1. θ-aluminium oxide: r²SCAN electronic dielectric constant 2.97, frequency of the lowest-lying optic mode at the zone centre 198 cm^-1, highest optical phonon frequency for q → 0 including the nonanalytic term 961 cm^-1; vs experimental value: Al2O3 (amorphous): electronic permittivity = 3.2
2. ReWCaKO8 [P2/c, No. 13], temperature: 300: HSE06 phonon thermal conductivity along c at 300 K from Boltzmann transport calculations with the HSE06 hybrid functional 1.09 W m-1 K-1
3. YZrONS [P-3m1], temperature: 300: Boltzmann equation in the hybrid HSE06 κl,avg (HSE06, T = 300 K) 13.5 W m-1 K-1, phonon thermal conductivity κph in the direction where it is lowest, from the Boltzmann equation with HSE06 at 300 K 8.02 W m-1 K-1, ratio of largest to smallest principal lattice thermal conductivity at 300 K from the phonon Boltzmann equation at the HSE06 level 2.02, avg. phonon linewidth/frequency (300 K, BTE, HSE06) 1.04 %, relative coherence contribution to the lattice thermal conductivity at 300 K (BTE, HSE06) 1.37 %
4. rock-salt SnP [Fm-3m]: r2SCAN, from the Fermi surface mean intraband plasma frequency 8.87 eV
5. MnNbB4 [P6/mmm, No. 191]: phonons alone in PBEsol, with the spins held in order, at 300 K resistivity due to electron-phonon scattering at 300 K 15.19 micro-ohm cm, electron MFP for e-ph scattering ℓe-ph(300 K) 8.7 nm
6. Hf4KN5 [R-3m, No. 166]: r²SCAN mean atomic volume 12.9 Å³ per atom
7. Ge2SiAs [R-3m, No. 166]: r2SCAN+D4 κph,a (300 K, r2SCAN BTE) 37.29 W m-1 K-1, κL along b at 300 K (r2SCAN, phonon BTE) 37.29 W m-1 K-1, κL along c at 300 K (r2SCAN-BTE) 3.81 W m-1 K-1, 4-phonon to total scattering rate ratio for heat-carrying modes (phonon BTE, r2SCAN, 300 K) 5.8 %, Λ at κ_cum/κL = 0.5 (r2SCAN phonon BTE, 300 K) 96.4 nm, direction-averaged phonon thermal conductivity of the isotopically pure crystal at 300 K from the Boltzmann transport equation with r2SCAN 29.47 W m-1 K-1
8. Zn2NiMgGe [P4/nmm, No. 129]: PBEsol magnetic moment 0.00 Bohr magnetons per atom
9. GaGeSbO6 [P4_2nm, No. 102]: r²SCAN ΔEf -1.81 eV/atom
10. Zr12CrAlN16 [P4/mmm, No. 123], wavelength: 555, thickness: 200: PBEsol, for the best-conducting or the mean polarisation lowest plasmon energy ħω_p (highest-conductivity or averaged polarization) 1.86 eV
11. Al2GaTlS5 [Pna2_1, No. 33], temperature: 300: Boltzmann equation in r2SCAN Tr(κL)/3 at 300 K from DFT (r2SCAN) and the Boltzmann transport equation 0.47 W m-1 K-1, lattice thermal conductivity along the least conductive direction at 300 K (BTE, r2SCAN) 0.36 W m-1 K-1, lattice thermal conductivity anisotropy ratio κ_max/κ_min at 300 K (BTE, r2SCAN) 1.65, mean phonon Γ/ω (r2SCAN, 300 K) 7.0 %, wave-like tunneling fraction of the lattice thermal conductivity at 300 K calculated with r2SCAN 49 %
12. BiTlTeSe [R3m, No. 160], temperature: 300: Boltzmann equation in PET-MAD, on a structure that the potential relaxed and DFT didn't average κL at 300 K (MLIP, BTE) 0.91 W m-1 K-1, lattice thermal conductivity along the most conductive direction at 300 K from the Boltzmann transport equation with a machine-learned potential 1.00 W m-1 K-1, phonon thermal conductivity κph in the direction where it is lowest, from the Boltzmann equation with an ML potential at 300 K 0.72 W m-1 K-1, κph anisotropy ratio (max/min, 300 K, MLFF + BTE) 1.39, isotropic average of κl at 300 K in the absence of isotopic disorder (MLFF-based Boltzmann transport calculation) 0.91 W m-1 K-1, average phonon linewidth-to-frequency ratio at 300 K from the Boltzmann transport equation with a machine-learned interatomic potential 6.76 %
13. Pb4MgSeS4 [C2/m]: r2SCAN, of the electrons alone, at long wavelengths birefringence 0.075, real part of the refractive index 3.391
14. Pb3Lu [Pm-3m, No. 221]: r²SCAN ρ 11.77 g/cm³, ΔE vs. competing phases 42 meV atom⁻¹, E_coh 3.42 eV/atom, electronic density of states at the Fermi level N(EF) 0.62 per eV per atom
15. CuPd3O4 [Pmna], temperature: 300: Boltzmann equation in r2SCAN+U average phonon linewidth-to-frequency ratio at 300 K from the Boltzmann transport equation with r2SCAN+U 0.43 %, off-diagonal share of the phonon thermal conductivity at 300 K in an r2SCAN+U BTE calculation 0.59 %
16. MoGaO4 [I4_1md, No. 109]: Boltzmann equation in r2SCAN+U (remark: without scattering by spins) ratio of maximum to minimum directional lattice thermal conductivity at 300 K from the Boltzmann transport equation with r2SCAN+U 1.02, lowest directional κL at 300 K (r2SCAN+U, phonon BTE) 12.10 W m-1 K-1, r2SCAN+U direction-averaged lattice thermal conductivity κL at 300 K 12.16 W m-1 K-1
17. HfTeS [C2/m, No. 12]: r²SCAN magnetic moment 0.00 Bohr magnetons per atom
18. BaCd2Sb2 [I41/amd]: r²SCAN mean atomic volume 38.3 Å³ per atom
19. Ti2NS2 [P-3m1, No. 164]: r2SCAN, from the Fermi surface mean intraband plasma frequency 3.95 eV
20. Ru2YGe2 [I4/mmm, No. 139]: r²SCAN calculated band gap 0.00 eV
21. GeV2O6 [C2/m, No. 12]: r2SCAN+U magnetic moment 0.00 Bohr magnetons per atom
22. Sc3Lu2O7 [C2/m, No. 12]: r²SCAN smallest eigenvalue of the plasma frequency tensor 0.95 eV, plasma frequency anisotropy ωp,mid/ωp,max along the principal axes 0.46, flat-surface absorptance averaged over the solar spectrum 74 %, light transmittance τv of a layer of thickness 10 nm under daylight illumination 89 %, LSPR quality factor −ε′/ε″ (λ = 633 nm) 0.00, reflectance R at λ = 633 nm 15 %
23. Al5Ti [P2/m, No. 10], spin-orbit: if heavy: isotropic Eliashberg theory in r2SCAN isotropic Migdal–Eliashberg critical temperature 0.2 K
24. Re2C(10-10) [P6_3/mmc, No. 194]: r2SCAN+rVV10 surface energy per unit area 3.16 J/m2